Computed values

MgMnIr₂ (R3̄m, #166) by v2-sregTM → density of states N(E) averaged over approximately EF ± 0.4 eV 0.555 states/eV per atom, highest spin magnetic moment among all atomic sites 3.234 μ_B
Pd₃Se₄ (Fd3̄m, #227) by PBEsol → E_f -0.31 eV per atom
KInCl₃ (R3̄, #148) by PBEsol → CBM effective mass 0.54 m0
TiNb₃CrN₅ (Imm2, #44) by PBEsol → cell volume per atom 9.9 Å³/atom